First-principles data

## AgBrCl3Na3 in Pm-3m
WC results
remark: doubtful: it includes the strain energy of another functional's geometry
mixing energy relative to Na4Cl3Br and Ag4Cl3Br in the Pm-3m structure: 13.77 meV per atom

## NaAg3Cl3Br in P4/mmm
HSE06 hybrid DFT results
remark: doubtful: it includes the strain energy of another functional's geometry
mixing energy relative to Na4Cl3Br and Ag4Cl3Br in the Pm-3m structure: 0.572 meV per atom

## ordered NaAgCl1.5Br0.5 in P4/mmm
HSE06 hybrid DFT results
remark: doubtful: it includes the strain energy of another functional's geometry
mixing energy relative to Na4Cl3Br and Ag4Cl3Br in the Pm-3m structure: 3.293 meV per atom